Q: What does r2SCAN give for Ba2Rh2In [C2/c]?
A: The elastic tensor component C46 is 2.2 GPa.